{"compound": "Sr4PbSe5", "space_group": "I4/m", "method": "LDA", "enthalpy of formation [eV/atom]": -1.8}
{"compound": "YRhH6", "space_group": "R-3m", "method": "RPA@r²SCAN", "enthalpy of formation [eV/atom]": -0.4}
{"compound": "Sn2CGe", "space_group": "P63mc", "method": "PBEsol", "enthalpy of formation [eV/atom]": 0.7}
{"compound": "Ba3Sr3Te2Se4", "space_group": "C2, no. 5", "method": "r2SCAN", "enthalpy of formation [eV/atom]": -2.2}
{"compound": "NaGaSn", "space_group": "P63/mmc, no. 194", "method": "HSE06", "enthalpy of formation [eV/atom]": -0.1}
{"compound": "Sc2In2AlN5", "space_group": "C2/m, no. 12", "method": "PBEsol", "enthalpy of formation [eV/atom]": -0.9}
{"compound": "Mo4CuPt3", "space_group": "Amm2, no. 38", "method": "r²SCAN+SOC", "enthalpy of formation [eV/atom]": -0.2}
{"compound": "Ga2B6N5P3", "space_group": "P3m1, no. 156", "method": "PBEsol", "enthalpy of formation [eV/atom]": -0.3}
{"compound": "Mg4CuAg2", "space_group": "R-3m, no. 166", "method": "rev-vdW-DF2", "remark": "doubtful: it includes the strain energy of another functional's geometry", "enthalpy of formation [eV/atom]": -0.1}
{"compound": "Rb2ZrBr6", "space_group": "Fm-3m, no. 225", "method": "r2SCAN", "enthalpy of formation [eV/atom]": -2.0}
{"compound": "VWRh6", "space_group": "P4/mmm, no. 123", "method": "optB86b-vdW", "enthalpy of formation [eV/atom]": -0.3}
{"compound": "SrLiAs", "space_group": "P63/mmc, no. 194", "method": "r²SCAN+rVV10", "enthalpy of formation [eV/atom]": -1.2}
{"compound": "RbCsHgTe", "space_group": "F-43m, no. 216", "method": "r²SCAN+D3(BJ)", "enthalpy of formation [eV/atom]": -0.9}
{"compound": "Zn3Al", "space_group": "Pm-3m, no. 221", "method": "HSE06", "enthalpy of formation [eV/atom]": 0.0}
{"compound": "Hf3TiCN3", "space_group": "Amm2", "method": "MACE-MPA-0 (machine-learned potential)", "enthalpy of formation [eV/atom]": -1.6}
{"compound": "Zr4GaSi", "space_group": "I422, no. 97", "method": "PBEsol", "enthalpy of formation [eV/atom]": -0.7}
{"compound": "NbSi2C3", "space_group": "P63mc, no. 186", "method": "PBEsol", "enthalpy of formation [eV/atom]": 0.0}
{"compound": "Fe3PdO", "space_group": "Pm-3m", "method": "rVV10", "enthalpy of formation [eV/atom]": -0.3}
{"compound": "Sr4Bi2O", "space_group": "I4mm, no. 107", "method": "r2SCAN", "enthalpy of formation [eV/atom]": -1.7}
{"compound": "GeSi5", "space_group": "P3m1, no. 156", "method": "PBEsol", "enthalpy of formation [eV/atom]": 0.0}
{"compound": "ordered Ge0.5Si0.5O2", "space_group": "C2221, no. 20", "method": "PBEsol", "enthalpy of formation [eV/atom]": -2.2}
{"compound": "Sc2CuAg", "space_group": "P4/mmm, no. 123", "method": "LDA", "remark": "doubtful: it includes the strain energy of another functional's geometry", "enthalpy of formation [eV/atom]": -0.3}
{"compound": "Pb2CdSn2S5", "space_group": "R-3m, no. 166", "method": "r2SCAN", "enthalpy of formation [eV/atom]": -0.6}
{"compound": "Ti3Ta3Al2C4", "space_group": "P-3m1, no. 164", "method": "HSE06", "enthalpy of formation [eV/atom]": -0.8}